Calculated properties

According to RPBE, an Si2=N• dangling bond near the Si3N4/Si(001) interface (0.1 Å into the Si from interface 2, total charge 0, reaction: N-H → bare N + H in a nearby bond) (remark: one path at one site in one model; not checked against measurements) has an activation energy of the forward reaction of 2.44 eV, a reverse reaction barrier of 0.76 eV and an energy of the final state relative to the initial state of 1.68 eV.
At the HISS level, oxygen vacancy near the interface of silicon (001) with Si4O5N2 (0.3 Å into the amorphous Si4O5N2 from interface 1, total charge 0, reaction: Si-Si + HCl → Si-Cl + H-Si) (remark: one path at one site in one model; not checked against measurements) shows an activation energy of the forward reaction of 1.86 eV, a reverse reaction barrier of 1.94 eV and an energy of the final state relative to the initial state of -0.09 eV.
According to r2SCAN+rVV10, an N-Si2 dangling bond near the polar GaN/Si3N4 interfaces (3.3 Å into the amorphous Si3N4 from interface 2, the N face, (000-1), of GaN against Si3N4, total charge 0, reaction: N• + H2 → N-H + H) (remark: one path at one site in one model; the released atom ends up bonded, not free; more than one step, with one saddle converged; not checked against measurements) has an activation energy of the forward reaction of 0.33 eV.
At the DFT-HSE06 level, O-vacancy defect near the interface of an amorphous SiO2 film on amorphous InGaZnO4 (model #2) (3.4 Å into the amorphous InGaZnO4 from interface 2, total charge +1, reaction: H in the O vacancy → the vacancy + H on a nearby anion) (remark: one path at one site in one model; an end point may not be fully relaxed; not checked against measurements) shows an activation energy of the forward reaction of 1.38 eV, a reverse reaction barrier of 1.35 eV and an energy of the final state relative to the initial state of 0.03 eV.